SrAlB2O6 [R-3, rhombohedral] by r²SCAN → density of states within about 0.2 eV of the Fermi energy 0.755 states/eV per atom
ZrTiIr6 [Fm-3m, cubic], -0.8% uniaxial strain along [001] by revTPSS → density of states within about 0.2 eV of the Fermi energy 0.725 states/eV per atom
Eu2Co3RuSi4 [C222, orthorhombic], +2% uniaxial strain along [010] by r²SCAN → density of states within about 0.2 eV of the Fermi energy 0.822 states/eV per atom, spin polarization ratio near the Fermi energy 56.64 %, largest local magnetic moment (spin contribution) 6.722 Bohr magnetons
TaCo5Al4 [P4/mmm, tetragonal] by r²SCAN → density of states within about 0.2 eV of the Fermi energy 0.347 states/eV per atom
Ta2Pt [I4/mmm, tetragonal] by MS0 → density of states within about 0.2 eV of the Fermi energy 0.924 states/eV per atom, mean magnitude of the group velocity on the Fermi surface 4.189 10⁵ m/s
AgInSn [P4mm, tetragonal], at 4 GPa by r²SCAN → density of states within about 0.2 eV of the Fermi energy 0.368 states/eV per atom
CrPt4Ni3 [I4/mmm], -2.4% uniaxial strain along [001] by LDA → density of states within about 0.2 eV of the Fermi energy 1.577 states/eV per atom, spin polarization ratio near the Fermi energy 37.65 %, largest local magnetic moment (spin contribution) 1.837 Bohr magnetons
PbCd2SnSe4 [Pmmm, orthorhombic] by HSE06 → density of states within about 0.2 eV of the Fermi energy 0.117 states/eV per atom
Zr5Ta [P-62m, hexagonal] by LDA → density of states within about 0.2 eV of the Fermi energy 1.420 states/eV per atom
HfPd4Sn3 [R-3m, rhombohedral] by LDA → density of states within about 0.2 eV of the Fermi energy 0.441 states/eV per atom
InGa3N3Sb [Cm, monoclinic], on the lattice of InAl3N3Sb by LDA → density of states within about 0.2 eV of the Fermi energy 0.373 states/eV per atom
Mg2ZrNi4Ge [P4/mmm, tetragonal], on the lattice of Mg2ZrRh4Ge by HSE06 → density of states within about 0.2 eV of the Fermi energy 0.460 states/eV per atom
As4Te3 [R-3m, rhombohedral], -0.8% biaxial strain in the (0001) plane by r²SCAN (remark: doubtful) → density of states within about 0.2 eV of the Fermi energy 0.106 states/eV per atom
Al2GaP2As [Immm, orthorhombic], at 10 GPa by MS-PBEl → density of states within about 0.2 eV of the Fermi energy 0.381 states/eV per atom
ZrNi2Si2 [I4/mmm, tetragonal] by r²SCAN → density of states within about 0.2 eV of the Fermi energy 0.546 states/eV per atom
AlB2 [P6/mmm, hexagonal], on the lattice of MgB2 by r²SCAN → density of states within about 0.2 eV of the Fermi energy 0.135 states/eV per atom